Simulation summary

[r²SCAN + Boltzmann transport with a constant mean free path] Y₄C₅ [#55], r2SCAN-optimized geometry with lattice parameters c < a < b (remark: this method missed its lab check): normal Hall coefficient at 295 K (low field along a, negative for n-type conduction) = -2.32 ×10⁻¹⁰ m³/C, ordinary Hall effect (OHE) coefficient in a weak b-axis magnetic field at 295 K (negative for electrons) = -3.98 ×10⁻¹⁰ m³/C, ordinary Hall coefficient R_0 in the low-field limit (T = 295 K, H ∥ c, negative for electrons) = 10.8 ×10⁻¹⁰ m³/C, orientation-averaged normal Hall coefficient at 295 K (low field, negative for n-type conduction) = 1.51 ×10⁻¹⁰ m³/C
[r²SCAN + SOC + Boltzmann transport with a constant relaxation time] HfAg [#129], r2SCAN lattice parameters and atomic positions (remark: the same calculation in r2SCAN missed its lab check on Hall coefficients for a constant mean free path; a component's sign depends on the scattering that is assumed): normal Hall coefficient at 295 K (low field along a, negative for n-type conduction) = -0.324 ×10⁻¹⁰ m³/C, ordinary Hall coefficient R_0 in the low-field limit (T = 295 K, H ∥ c, negative for electrons) = 1.30 ×10⁻¹⁰ m³/C, orientation-averaged normal Hall coefficient at 295 K (low field, negative for n-type conduction) = 0.218 ×10⁻¹⁰ m³/C